CrAu₆In in P4/mmm, #123, Fe_Cr defect, 1/4 substitution by r2SCAN+rVV10 (remark: not the ground state) -> net spin moment of the cell 15.87 μB, largest spin moment on one atom 3.978 μB
TiPd6Ni in P4/mmm, neutral Ni vacancy, 32-atom cell by PBEsol (remark: doubtful: the cells may be in different spin or electronic states, so their differences needn't come from the stated change) -> net spin moment of the cell 1.008 μB
YMn₃Al₄O₁₂ in Im3̄, #204, Cd_Mn defect, 1/6 substitution by r2SCAN (remark: not the ground state; doubtful: the moment doesn't fit the electron count, so bands are partly filled on this k-mesh) -> net spin moment of the cell 19.71 μB, largest spin moment on one atom 3.775 μB
Ta₂MoVS₈ in Pmm2, #25, neutral Vac_S defect (next to 1 Mo and 2 Ta), 24 atoms per supercell by HSEsol -> net spin moment of the cell 5.025 μB, largest spin moment on one atom 1.473 μB
antifluorite magnesium germanide, Ir_Mg defect, 1/32 substitution by vdW-DF (remark: doubtful: the moment doesn't fit the electron count, so bands are partly filled on this k-mesh) -> net spin moment of the cell 1.871 μB, largest spin moment on one atom 0.717 μB
calcium metavanadate in C2/c, #15, Ti_V defect, 1/8 substitution by r2SCAN -> net spin moment of the cell 1 μB, largest spin moment on one atom 0.751 μB
Ni2GeO4 in I41/amd, In substituting for Ge, 1 in 4 by SOGGA -> net spin moment of the cell 15 μB, largest spin moment on one atom 1.508 μB
LaCrP2O8 in P-3, Si substituting for P, 1 in 6 by r2SCAN -> net spin moment of the cell 8 μB, largest spin moment on one atom 2.287 μB
FrVTe2 in C2/c, Cs substituting for Fr, 25% Cs by B1WC -> net spin moment of the cell 8 μB, largest spin moment on one atom 2.074 μB
Ni3CuO in Pm-3m, neutral Ni-on-Cu antisite, 40-atom cell by MS1 (remark: doubtful) -> net spin moment of the cell 6.966 μB
Ga2BP3 in P3m1, neutral P vacancy (next to 3 B and 1 Ga), 24-atom cell by TASK -> net spin moment of the cell 1 μB, largest spin moment on one atom 0.341 μB
wolframite-type ScTaO4 in P2/c, In substituting for Ta, 1 in 8 by PBEsol -> net spin moment of the cell 2 μB, largest spin moment on one atom 0.296 μB
bismuth orthoborate in P2₁/c, #14, P_O defect (site 1 of 3), 1/24 substitution by r2SCAN -> net spin moment of the cell 1 μB, largest spin moment on one atom 0.294 μB
CrAuF₆ in R3̄, #148, neutral Fᵢ defect, 32 atoms per supercell by r2SCAN (remark: doubtful: the moment doesn't fit the electron count, so bands are partly filled on this k-mesh) -> net spin moment of the cell 8.784 μB, largest spin moment on one atom 2.355 μB
ordered Sc₀.₆₂₅Al₀.₃₇₅N in P4mm, #99, neutral V_Sc defect (site 1 of 4), 32 atoms per supercell by optB88-vdW (remark: doubtful) -> net spin moment of the cell 0.924 μB, largest spin moment on one atom 0.108 μB
zinc tungstate in P2/c, #13, Sb_Zn defect, 1/4 substitution by r2SCAN+D3(BJ)-ATM -> net spin moment of the cell 1 μB, largest spin moment on one atom 0.172 μB